DFT results

With DFT-r2SCAN, we obtain for TiV3O8 (space group P2/m) (at 10 GPa) a density of states N(E) averaged over approximately E_F ± 0.4 eV of 0.390 states/eV per atom, a spin polarisation near the Fermi level of 99.44 % and a maximum site-projected spin moment of 1.271 μ_B.